Simulation summary

1. CdIn (Pmmn), biaxially strained by -4.5% in the (001) plane: DFT-PBEsol (remark: doubtful) mean Fermi velocity 11.62 10⁵ m/s, energy relative to the unstrained cell 7.038 meV/atom